DFT results

hybrid DFT (HSE06) run on Cs2KRbS2 [P-4m2, no. 115] finished: conduction-band effective mass = 0.36 m₀
hybrid DFT (HSE06) run on Cs3Nb2BiO9 [P-3m1, no. 164] finished: cell volume per atom = 14.3 Å³ per atom